DFT results

Calculations on HfSe2 (hafnium diselenide) (P-3m1, trigonal) with HSE06+D3 yield a volume of 23.7 Å³/atom.

Calculations on Sr2SnSe4 (Ama2, orthorhombic) with r2SCAN+rVV10 yield a volume of 30.1 Å³/atom.

Calculations on KSrNb2O6 (P4/mmm, tetragonal) with G0W0 from r2SCAN yield a narrowing of the bands at the Fermi level by G0W0 from r2SCAN of 9 %, an occupied bandwidth by G0W0 from r2SCAN of 0.65 eV and a quasiparticle weight Z at the Fermi level by G0W0 from r2SCAN of 0.636.

With HSE06 hybrid DFT, we obtain for Ca3MoN4 (Pmn2_1, orthorhombic) (temperature: 300) a lattice thermal conductivity in its best direction at 300 K by the Boltzmann equation in HSE06 of 12.45 W/(m K), a mean lattice thermal conductivity with one isotope of each element at 300 K by the Boltzmann equation in HSE06 of 9.90 W/(m K), a share of the heat-carrying phonons' scattering that is by four-phonon collisions at 300 K by the Boltzmann equation in HSE06 of 4.5 %, a free path beyond which half of the heat is carried at 300 K by the Boltzmann equation in HSE06 of 52.0 nm, a lattice thermal conductivity along a at 300 K by the Boltzmann equation in HSE06 of 9.70 W/(m K) and a lattice thermal conductivity along b at 300 K by the Boltzmann equation in HSE06 of 7.16 W/(m K).

With G0W0 with spin-orbit coupling, we obtain for Al2GeTe (I-42d, tetragonal) a computed band gap of 1.74 eV.

With r2SCAN meta-GGA, we obtain for Ti3H4 (Fd-3m, cubic) a shear modulus of 66 GPa and a Young's modulus of 171 GPa.

With PBEsol, on the structure from r2SCAN+U, we obtain for chromium vanadate-III an electronic permittivity in PBEsol of 6.97.

Calculations on Ti3GeO8 (Cmmm, orthorhombic) with r2SCAN, of the electrons alone, at long wavelengths yield a birefringence of 0.223 and a refractive index of 2.499.